Simulation summary

Compound, Symmetry, System, Theory, Remark, Result
Rh(CH2CHCH2)2 + H → Rh(CH2CHCH2) + CH3CHCH2 reaction with all species adsorbed on Rh(111), -, -, r²SCAN+rVV10//rev-vdW-DF2, this method puts whole depositions too far uphill; the slab's lower magnetic state isn't used, reaction energy (each species adsorbed separately) 0.30 eV
reaction step from MoCl5* and BH2* to MoCl4* and BH2Cl* on the Mo(321) facet, -, -, rev-vdW-DF2, this method puts whole depositions too far uphill, reaction energy (each species adsorbed separately) 0.39 eV
ordered Sc0.125Al0.875N, No. 8, "Al-site Cr, ordered alloy, Wyckoff position 2a, neighbors: 4 N, mean distance 1.91 Å, optimal growth conditions for incorporation on this site, element-referenced chemical potentials Cr: 0 eV, Al: -1.46 eV", r²SCAN with HSE06 band edges, the host itself is unstable; the chemical potentials are unsure; an unsure finite-size correction; not checked against measurements, formation energy with Fermi level at valence band top (charge +3) -2.59 eV; formation energy with Fermi level at valence band top (charge -3) 16.15 eV
TaN, P-6m2, "free-standing 1.07 nm diameter [0001] nanowire, 24 atoms per repeat, as Ta12N12", r2SCAN, "not checked against measurements; magnetic here, unlike the bulk, perhaps spuriously", excess energy over the bulk crystal (0 K) 0.707 eV/atom; excess energy per nominal surface area (0 K) 2.81 J/m²
the reaction RuF2* → RuF* + F* on Al-terminated RuAl(100), -, -, rev-vdW-DF2, "the barrier may be too low, as DFT didn't follow the whole path; an earlier saddle may be higher", Ru-F distance in the transition state (breaking bond) 3.27 Å; magnitude of the transition state's imaginary frequency (rigid slab) 95 cm-1; net Bader charge on the adsorbate in the transition state -3.15 e; zero-point correction to the forward barrier -0.03 eV
sinoite (Si2N2O), -, "missing O atom, charge -1, spin 1/2, about C1 symmetry, nucleus: Si with 3 N at 1.79 to 1.83 Å and 1 Si at 2.38 Å, 2.38 Å from the atom with the most spin", HSE06, the isotropic part lacks core polarization, principal ²⁹Si hyperfine value (smallest in size) 14.7 MHz; principal ²⁹Si hyperfine value (middle in size) 18.0 MHz; principal ²⁹Si hyperfine value (largest in size) -37.0 MHz
gaseous Mo(EtCp)2H2, -, name: bis(ethylcyclopentadienyl)dihydridomolybdenum, ωB97M-V//ωB97X-D3(BJ), the ion is at best metastable, Mo 4d share of the extra electron's orbital in the relaxed anion 63 %; C 2p share of the extra electron's orbital in the relaxed anion 32 %; root-mean-square radius of the extra electron's orbital in the relaxed anion 1.9 Å
F on O's site in amorphous In-Ga-Zn oxide (In:Ga:Zn = 2:1:2), -, "at an O site originally bonded to Ga at 1.78 Å, Ga at 1.91 Å, In at 2.15 Å, Fermi level at the conduction band minimum, against ½F2 and ½O2", HSE06 (relaxed in HSE06), a learned potential made the glass; not checked against measurements; one site in one model; the glass itself moved as HSE06 relaxed it, formation energy (charge +1) -1.08 eV; formation energy (charge -1) 1.21 eV
substitutional nitrogen impurity (N_O) in amorphous Ga2O3, -, "O site originally coordinated by three Ga atoms at 1.82, 1.84 and 1.89 Å", HSE06 (relaxed in HSE06), "a learned potential made the glass; not checked against measurements, and a related check on crystals missed; the RPA puts such levels lower in energy; one site in one model", transition level below conduction band (+1/-1) 1.23 eV
a free-standing (101) film of 5 cation layers cut from tetragonal (P42/nmc) ZrO2, -, "indexed on a 3.6 × 3.6 × 5.2 Å cell, 2×1 cell, bare", r²SCAN+rVV10, not checked against measurements, "mean bond length in cation layer 1 (counted from the surface, mean of both faces) 2.160 Å; mean bond length in cation layer 2 (counted from the surface, mean of both faces) 2.162 Å; mean bond length in cation layer 3 (counted from the surface, mean of both faces) 2.163 Å"
amorphous In2O3, -, "O atom (neighbours In at 2.11 Å (which has 5 O), In at 2.11 Å (5 O), In at 2.15 Å (5 O), In at 2.30 Å (5 O)), defect-free, quenched sample 3, 1 eV broadening, energy scale calibrated to ZnO's measured peak", r²SCAN with half a core hole, not checked against measurements; a learned potential made the glass, peak cross-section of the O K-edge absorption (1st of 3 peaks) 1.37 Mb; peak cross-section of the O K-edge absorption (2nd of 3 peaks) 0.62 Mb; peak cross-section of the O K-edge absorption (3rd of 3 peaks) 0.50 Mb
amorphous InGaZnO_x (In/Ga/Zn molar ratio 5/1/6), -, "In atom (bonded to 6 O; 2.87 Å from the defect) at interstitial H (charge -1; as H on metal; nearest metals Zn at 1.7 Å, Zn at 1.7 Å, Zn at 1.8 Å, In at 2.9 Å and Zn at 3.3 Å)", r2SCAN, "such values missed their lab check, which had only other elements; a learned potential made the glass; usually not the lowest form at this charge; includes a lasting rearrangement of the glass", quadrupole coupling C_Q of ¹¹⁵In 193 MHz; field-gradient asymmetry η 0.69
a free-standing (110) film of 10 cation layers cut from rock salt (Fm-3m) MgO, -, "in-plane lattice relaxed, with areas as cut, bare", r²SCAN+rVV10, the same calculation in HSE06 missed its lab check; the k-mesh can miss a band edge, "ionisation energy (from the bulk band edge, mean of both faces) 5.79 eV"
wurtzite GaN with 4.17% Ca and 4.17% Ti on the cation sublattice, -, "fully relaxed, single Ga44Ca2Ti2N48 SQS", PBEsol, not checked against measurements, longitudinal sound speed along c at open circuit 7.65 km/s
dissociative attachment process e + ReO2Cl2 → O⁻ + ReOCl2 in the gas phase, -, -, PBE0-D3(BJ)//ωB97X-D3(BJ), not checked against measurements, thermochemical threshold energy at 0 K 4.27 eV
cubic InAs, No. 216, In-site Pd, r²SCAN+rVV10, -, "distance from the Pd atom to its nearest neighbour, As (charge 0) 2.44 Å; displacement of the Pd atom from the lattice site (charge 0) 0.03 Å"